With LAK, we obtain for Mg4TaPN6 (Cm) (remark: doubtful: it includes the strain energy of another functional's geometry) a formation energy from the elements of -1.20 eV atom⁻¹.

With r2SCAN+rVV10, we obtain for orthorhombic NiSe2 a formation energy from the elements of -0.28 eV atom⁻¹. In experiments on NiSe2 (Pa-3), the formation enthalpy is -108.78 kJ/mol.

With MACE-MPA-0 (machine-learned potential), we obtain for orthorhombic CaBi2 (Cmcm) a formation energy from the elements of -0.56 eV atom⁻¹.

Calculations on cubic LiTiPtTl (F-43m) with PET-OMat-S (machine-learned potential) yield a formation energy from the elements of -0.44 eV atom⁻¹.

With r2SCAN meta-GGA, we obtain for rhombohedral CsLaSSe (R3m) a formation energy from the elements of -2.14 eV atom⁻¹.

With BLYP, we obtain for tetragonal Zr2Nb2Pd (I4/mmm) a formation energy from the elements of -0.33 eV atom⁻¹.

With PET-OMAD-S (machine-learned potential), we obtain for cubic perovskite CsCaCl3 a formation energy from the elements of -2.34 eV atom⁻¹.

Calculations on tetragonal CaNiZnSi2 (I-4m2) with HSE06 hybrid DFT yield a formation energy from the elements of -0.44 eV atom⁻¹.